Simulation summary

According to DFT (LDA), CsClF6 in R-3 has a volume of 15 Å^3/atom.
At the SevenNet-l3i5 (machine-learned potential) level, the (110) surface plane of Ta-Co-Al compound TaCo2Al in Fm-3m (4.2 Å thick film) shows a surface formation energy of 1.8 J/m².
At the PET-OMAD-S (machine-learned potential) level, Nb incorporated on the Ti sublattice in titanium ruthenium silicide (TiRuSi) in Pnma (1 out of 8) shows a substitution energy of 0.3 eV.
According to r2SCAN+SOC, cobalt silicide (Co3Si) in Cmcm has a magnetic moment per atom of 0.8 μB per atom.
According to vdW-DF2, O incorporated on the B sublattice in aluminum diboride in P6/mmm (dopant: O, 3.12%) has a DOS near EF (about ±0.4 eV) of 0.132 states/eV per atom.
At the DFT-r2SCAN level, Pb3Sn2STe4 in R3m shows a volume of 32 Å^3/atom.
According to SCAN, indium antimonide(101) surface in P42/mnm (12.0 Å thick film) (remark: doubtful: it includes the strain energy of another functional's geometry) has a surface formation energy of 0.4 J/m².
According to rev-vdW-DF2, Ir incorporated on the Pt sublattice in A15 Mo3Pt in Pm-3n (dopant: Ir, 25%) (remark: doubtful) has a DOS near EF (about ±0.4 eV) of 1.051 states/eV per atom.
At the DFT-HSE06 level, the (010) surface plane of yttrium scandium indium nitride (YScInN3) in Pmmn (9.4 Å thick film) shows a computed bandgap of 2.3 eV.
According to PBEsol+D3(BJ), ordered In0.5Ga0.5As(110) surface in I-42d (12.5 Å thick film) has an EA of 4.2 eV.
According to DFT-PBEsol, P substituting for B in AlB2-type CrB2 in P6/mmm (12.5% P) has a DOS near EF (about ±0.4 eV) of 0.677 states/eV per atom, a spin polarisation near the Fermi level of 39.84 %, a total magnetic moment per cell of 6.214 Bohr magnetons and a largest local magnetic moment (spin contribution) of 1.482 Bohr magnetons.
At the DFT-r2SCAN level, a neutral vacant S site (site 2 of 4) in MgZn5S4Se2 in P3m1 (36-site supercell) shows a computed largest gap near EF of 2.175 eV and a computed HOMO-LUMO energy gap ΔEHL of 2.175 eV.
According to AM05, a neutral vacant O site in MgB2GeO6 in R-3 (40-site supercell) has a computed largest gap near EF of 3.675 eV and a computed HOMO-LUMO energy gap ΔEHL of 3.675 eV.
According to MEAM (force field), the (110) surface plane of Fe-Co-Ni compound FeCoNi3 in I4mm (5.2 Å thick film) has a surface formation energy of 2.1 J/m².
According to DFT-r2SCAN, the Cr-Al compound CrAl2 in Cmcm has a cell length a of 3.120 Å, a length of lattice vector b of 13.06 Å and a unit cell dimension c of 4.159 Å.
At the DFT-HSE06 level, a neutral vacant Ru site in calcium magnesium ruthenium oxide (Ca2MgRuO6) in C2/m (40-site supercell) (remark: doubtful: the average over energy may be far from the value at the Fermi level itself, and can even change the other way) shows a DOS near EF (about ±0.4 eV) of 0.084 states/eV per atom.
According to DFT-PBEsol, actinium gallium fluoride (AcGaF6) in R-3m has a computed bandgap of 6.0 eV.
At the HSE12 level, N substituting for O (next to 1 Al and 1 Si) in Ca3Al3Si2SbO14 in P321 (1 in 42) shows a computed largest gap near EF of 3.748 eV, a computed HOMO-LUMO energy gap ΔEHL of 3.748 eV, a total magnetic moment per cell of 1 Bohr magnetons and a largest local magnetic moment (spin contribution) of 0.564 Bohr magnetons.
At the LAK level, the (110) surface of LiAlSe2 in I-42d (4.1 Å film) shows an E_vac − E_VBM of 6.5 eV.
At the DFT-r2SCAN level, the (110) surface of MgAu2Bi in P4/mmm (7.3 Å film) shows a computed bandgap of 0.0 eV.
At the r2SCAN+rVV10 level, Ga3NP2(010) surface in Imm2 (10.9 Å thick film) shows an E_vac − E_VBM of 5.5 eV.
According to DFT (LDA), I incorporated on the Se sublattice (site 2 of 2) in zirconium diselenide in P63/mmc (1 out of 24) has a computed HOMO-LUMO energy gap ΔEHL of 0.000 eV.
According to MEAM (force field), the Co-Cu compound Co4Cu in I4/m has a bulk elastic modulus of 168 GPa.
According to DFT-r2SCAN, indium sulfide in Cm has a cell length a of 6.856 Å, a length of lattice vector b of 12.07 Å and a unit cell dimension c of 3.969 Å.